Computed values

crystal; space group; functional; result
Au₂BaS₂; #141; r2SCAN+rVV10 shifted to the HSE06 gap; "refractive index in the long-wavelength limit 2.45; optical dielectric constant 6.00; real refractive index (589 nm) 2.62; zero-frequency electronic birefringence Δn(0) 0.067; optical anisotropy Δn (589 nm) 0.093; absorption threshold for vertical transitions at α = 1 μm⁻¹ 2.54 eV"
Mg3Fe2O7; Cmc21; r2SCAN+U shifted to the HSE06 gap; "refractive index in the long-wavelength limit 2.70; optical dielectric constant 7.31; real refractive index (589 nm) 4.04; zero-frequency electronic birefringence Δn(0) 0.197; optical anisotropy Δn (589 nm) 1.980; absorption threshold for vertical transitions at α = 1 μm⁻¹ 1.81 eV"
PbNa₃Cs₃Br₈; #166; r2SCAN shifted to the HSE06 gap+SOC; "refractive index in the long-wavelength limit 1.77; optical dielectric constant 3.13; real refractive index (589 nm) 1.82; zero-frequency electronic birefringence Δn(0) 0.002; optical anisotropy Δn (589 nm) 0.004; Abbe no. 20"
Sr₇O₁₃B₄; #15; r2SCAN shifted to the HSE06 gap; "refractive index in the long-wavelength limit 1.72; optical dielectric constant 2.94; real refractive index (589 nm) 1.73; zero-frequency electronic birefringence Δn(0) 0.014; optical anisotropy Δn (589 nm) 0.014; Abbe no. 58"